Calculated properties

crystal & space group & case & theory & remark & result \\
\hline
H-precovered AlN(0001) & - & reaction Ga(C2H5)3(g) + H* → Ga(C2H5)2* + C2H6(g) (exchange with a surface group; the molecule's C atom bonds to the surface group's H atom, and the rest of the molecule stays on the surface) at a surface Al atom, H on three top atoms in four, 1.00 nm² cell & transition-state theory on ωB97M-V//r2SCAN+rVV10 & not checked against measurements; a higher saddle may lie on the way; a lower path may exist; the saddle covers only a later part of the step & decadic logarithm of the kinetic constant in 1/s for an intermediate crossing the barrier at 1100 °C 4.9; decadic logarithm of the kinetic constant in 1/s for an intermediate crossing the barrier at 1350 °C 6.3; decadic logarithm of the kinetic constant in 1/s for an intermediate crossing the barrier at 1600 °C 7.3 \\
reactant complex of the gas-phase abstraction Ru(MeCp)2 + OH → Ru(cyclo[C(CH2)CHCHCHCH])(MeCp) + H2O & - & doublet & PBE0-D3(BJ)//ωB97X-D3(BJ) & not checked against measurements & relative enthalpy ΔH at 298 K (isolated reactants taken as zero) -20.2 kJ mol⁻¹ \\
CO2 on Al-terminated ZrAl3(110) with the ZrAl₃-type (D0₂₃) structure & - & - & r2SCAN+rVV10//rev-vdW-DF2 & the same calculation in rev-vdW-DF2 missed its lab check on binding energies & adsorption Gibbs free energy ΔG_ads(T, p) at T = 200 °C and p = 10 Pa, harmonic approximation 0.11 eV; adsorption Gibbs free energy ΔG_ads(T, p) at T = 300 °C and p = 10 Pa, harmonic approximation 0.36 eV; adsorption Gibbs free energy ΔG_ads(T, p) at T = 400 °C and p = 10 Pa, harmonic approximation 0.60 eV \\
gas-phase reaction CHCCHCCO → CHCCCCO + H & - & - & ωB97M-V//PBE0-D3(BJ) & - & ΔH_298K of reaction 346.3 kJ mol⁻¹ \\
amorphous oxide with a metal composition of In:Ga:Zn = 2:1:3 & - & O atom (neighbours In at 2.07 Å (which has 5 O), In at 2.12 Å (4 O), In at 2.16 Å (5 O); 2.63 Å from the defect) at interstitial H (charge -1; as H on metal; nearest metals Ga at 1.6 Å, In at 2.1 Å, In at 2.9 Å, Zn at 3.4 Å and Ga at 3.7 Å) & DFT (r2SCAN) & such values missed their lab check; a learned potential made the glass; usually not the lowest form at this charge; includes a lasting rearrangement of the glass & C_Q (e²qQ/h) of ¹⁷O 5.57 MHz; η (EFG) 0.61 \\
bixbyite indium oxide & Ia-3, no. 206 & nearest-neighbor N_{O}–Zn_{In} pair, charge +3, spin 1/2, on the In site with 6 O at a mean 2.19 Å, about C1 symmetry, nucleus: In with 6 O at 2.11 to 2.29 Å, 3.1 Å from the atom with the most spin & PBEsol on HSE06 geometries & the isotropic part lacks core polarization & Fermi contact hyperfine parameter a of ¹¹⁵In 125 MHz; ¹¹⁵In dipolar hyperfine coupling T (A∥ = A_iso + 2T) 7.15 MHz \\
unpassivated θ-TaN(0001), Ta-terminated & - & ordered monolayer of the amine C4H11N (R-NH2 → RNH2*, R = butyl), 4.48 molecules per nm², 1 per cell & r2SCAN+rVV10 on rev-vdW-DF2 geometries & this kind of calculation missed its lab check; such changes were mostly too negative & WF shift vs. uncoated substrate -2.99 eV \\
the gas-phase protolysis Pt(CH3)(OH)(CO)2 + H2O → Pt(OH)2(CO)2 + CH4 & - & - & PW6B95-D3(BJ)//ωB97X-D3(BJ) & the same calculation in ωB97M-V missed its lab check on activation energies & enthalpy of activation at 298 K (singlet pathway, from separated reactants) 206.9 kJ mol⁻¹ \\
monoclinic hafnium oxide & P2_1/c, no. 14 & nearest-neighbor S_{O}–Ti_{Hf} pair, charge +1, spin 1/2, on the O site with 3 Hf at a mean 2.08 Å, about C1 symmetry, nucleus: O with 4 Hf at 2.15 to 2.26 Å, 2.89 Å from the atom with the most spin & r2SCAN on HSE06 geometries & this charge is never the stable one; in a test radical the isotropic part was over 25% off the all-electron value & ¹⁷O Fermi contact term -14.1 MHz; anisotropic part b of the ¹⁷O hyperfine interaction (A∥ = a_iso + 2b) -6.41 MHz \\
amorphous indium gallium oxide with an atomic In:Ga ratio of 2:1 & - & In atom (bonded to 6 O; 3.32 Å from the defect) at interstitial H (charge -1; as a hydroxyl; nearest metals In at 2.5 Å, Ga at 2.6 Å, In at 2.6 Å, In at 2.7 Å and In at 3.3 Å) & LAK on r2SCAN geometries & such values missed their lab check, which had only other elements; a learned potential made the glass; metals trap two of the electrons, and in HSE06 such forms are almost never as stable as charge +1 & QCC C_Q for In-115 114 MHz \\
diamond cubic Si & Fd-3m & Au on Si's site next to Se on Si's site, charge +1, spin 1, about C3v symmetry, nucleus: Au with 3 Si at 2.40 Å and 1 Se at 2.74 Å, part of the defect and with the most spin & hybrid DFT (HSE06) & transition-metal guests' couplings missed their lab check; the ground state is unsure; the orbital term is left out, and may be large & principal component of the ¹⁹⁷Au HFC tensor with the smallest absolute value -43.1 MHz; middle-magnitude ¹⁹⁷Au hyperfine A-tensor eigenvalue -43.1 MHz; ¹⁹⁷Au principal hyperfine coupling constant of largest magnitude -77.3 MHz; core-polarisation part of the ¹⁹⁷Au Fermi-contact coupling -3.84 MHz \\
third saddle point along the H3PO4-promoted aqueous hydrolysis of the Si-N bond of SiF3-NHSi(CH3)3 (cluster model for SiCN) & - & 3 further explicit waters, etchant at 1 mol/L, associative path; at this point: Si-O forms & ωB97M-V/SMD//B3LYP-D4 & - & Si–N(leaving group) Wiberg bond index 0.50; partial charge on the central Si from IAO population analysis 2.00 e; leaving-nitrogen IAO charge -0.93 e; Si-O WBO (bond being formed) 0.05 \\
individual Ni atom on an uncovered TaC(100) substrate & - & - & r2SCAN+rVV10 & - & nearest C neighbor distance at the minimum-energy binding site 1.78 Å; height h at the preferred adsorption site, above the top atom of the clean surface 1.61 Å; Bader charge at the most stable site -0.17 e; adatom spin moment magnitude (Hirshfeld) at the preferred adsorption site 0.00 Bohr magnetons \\
freestanding ZrO2 membrane with (-111) faces and 6 cation layers, derived from the monoclinic P21/c polymorph & - & 2×1 cell, bare, doped with 2 La for Zr and 1 O vacancy per 89 Å² cell, dopants in the outermost cation layer & r2SCAN on r2SCAN+rVV10 geometries & not checked against measurements & E_sol (from h-La2O3, releasing m-ZrO2) -0.651 eV per La; dopant-induced shift in the vacuum-level step ΔE_vac (dopant side minus far side) -0.75 eV \\
cubic purple plague & Fm-3m, no. 225 & Zr in solid solution, rich limits set by the pure elements or spontaneous vacancies, ignoring other compounds & DFT (r2SCAN) & this method missed its lab check & equilibrium activation energy for diffusion by the Al vacancy mechanism, relative to its most stable site (Au-rich limit) 1.97 eV; activation energy for Al-vacancy-mediated diffusion at equilibrium under Al-rich conditions, referenced to the most stable site 2.70 eV \\
bare Rh(111) & - & ordered monolayer of the thiol C11H22S (R-SH → RS* + ½ H2, R = undec-10-enyl), 4.6 molecules per nm², 2 per cell & BEEF-vdW on rev-vdW-DF2 geometries & this kind of calculation missed its lab check; such changes were mostly too negative & WF shift vs. uncoated substrate -1.22 eV \\